Q: What does HSE06 on r²SCAN+rVV10 geometries give for a t-ZrO₂ (101) slab in vacuum (P42/nmc, 2 cation layers) (3.6 × 3.6 × 5.2 Å cell setting, bare surfaces, lateral lattice parameters relaxed, areas from the unrelaxed slab) (remark: not checked against measurements; the film left that phase as it relaxed, and what it became depends on the search; the k-mesh can miss a band edge)?
A: The ionization energy averaged over both surfaces is 8.48 eV, the EA (average of both surfaces) is 2.77 eV and the calculated electronic band gap (counting any surface states) is 5.71 eV.